Simulation summary

r2SCAN gives In3Al2N2P3 in R3m, no. 160 (-1.2% uniaxial strain along [1-100]) an elastic strain energy of 0.903 meV/atom and a uniaxial stress (+ tensile, − compressive) of -1.372 GPa.
rev-vdW-DF2 predicts that ZrSnPtS6 in P3m1, no. 156 (+0.75% shear strain between [11-20] and [1-100]) has an elastic strain energy of 0.214 meV/atom and a shear stress τ of 0.428 GPa.
r2SCAN gives SrCaAl2Si2O8F2 in C2, no. 5 (-0.75% biaxial strain in the (010) plane) an elastic strain energy of 1.098 meV/atom and a mean in-plane stress σ∥ (positive = tensile) of -2.140 GPa.
PET-MAD-S 1.6 (machine-learned potential) gives Hg3In3As2PSe3 in Cm, no. 8 (+4.5% biaxial strain in the (010) plane, other dimensions held) an elastic strain energy of 41.81 meV/atom and a mean in-plane stress σ∥ (positive = tensile) of 4.715 GPa.
LDA predicts that Al2NP in P-4m2, no. 115 (-0.8% uniaxial strain along [100]) has an elastic strain energy of 0.345 meV/atom, a uniaxial stress (+ tensile, − compressive) of -0.961 GPa, an orientationally averaged unscreened plasma frequency of 1.711 eV and a direction-averaged ρλ of 79.03 10⁻¹⁶ Ω m².
PBEsol gives 10H-ZnS (-2.4% biaxial strain in the (0001) plane) an elastic strain energy of 11.40 meV/atom and a mean in-plane stress σ∥ (positive = tensile) of -4.062 GPa.
PET-OMat-S (machine-learned potential) gives half-Heusler ScAuSn in F-43m (-1% uniaxial strain along [001]) an elastic strain energy of 0.516 meV/atom and a uniaxial stress (+ tensile, − compressive) of -0.728 GPa.
r2SCAN gives titanite-type CaGe2O5 in C2/c, no. 15 (-3% uniaxial strain along [010], other dimensions held) an elastic strain energy of 10.38 meV/atom and a uniaxial stress (+ tensile, − compressive) of -9.921 GPa.
PBEsol gives perovskite KMgF3 in Pm-3m (+3.38% shear strain between [001] and [110]) an elastic strain energy of 2.065 meV/atom and a shear stress τ of 1.568 GPa.
rigid-ion Morse (force field) predicts that BaZrO3 in I4/mcm (-1.5% biaxial strain in the (001) plane) (remark: doubtful) has an elastic strain energy of 9.321 meV/atom and a mean in-plane stress σ∥ (positive = tensile) of -7.007 GPa.
r2SCAN+D3(BJ)-ATM gives ZnSeF in C2, no. 5 (+0.8% biaxial strain in the (001) plane) an elastic strain energy of 0.508 meV/atom and a mean in-plane stress σ∥ (positive = tensile) of 0.498 GPa.
PET-OMAD-S (machine-learned potential) gives RuN2 in Pnnm (+3% uniaxial strain along [001]) an elastic strain energy of 6.851 meV/atom and a uniaxial stress (+ tensile, − compressive) of 8.001 GPa.
PET-OMat-S (machine-learned potential) gives CsCl-type RhAl (+2% uniaxial strain along [110]) an elastic strain energy of 4.056 meV/atom and a uniaxial stress (+ tensile, − compressive) of 4.842 GPa.
PBEsol gives KNaNb2O6 in Pm, no. 6 (-2.25% biaxial strain in the (001) plane, other dimensions held) an elastic strain energy of 15.50 meV/atom and a mean in-plane stress σ∥ (positive = tensile) of -9.415 GPa.
rev-vdW-DF2 predicts that 2H-MoTe2 in P63/mmc, no. 194 (+1% biaxial strain in the (0001) plane) has an elastic strain energy of 2.026 meV/atom and a mean in-plane stress σ∥ (positive = tensile) of 1.458 GPa.
SOGGA11 gives chalcopyrite ZnSiP2 (+1.5% biaxial strain in the (001) plane) an elastic strain energy of 2.671 meV/atom and a mean in-plane stress σ∥ (positive = tensile) of 1.557 GPa.